The band of the Si-O stretch of OH bonded to Si (mixed with the bend of OH bonded to Si; the 3rd highest in wavenumber of 3 such; one mode per cell) at the reacting site after the step O-H* + O-Ru(C5H5)* → (O)2Ru* + CpH (earlier: RuCp2 binds at O-H and loses Cp as CpH) on a-SiO$_2$ surface at a coverage of 4.1 OH/nm² (supercell cross-section 1.5 nm²) was studied in DFT-PBEsol (remark: one small patch, and a learned potential made the glass; the product may have lower forms), where its ⟨d⟩ of the stretching bonds equals 1.623 angstrom.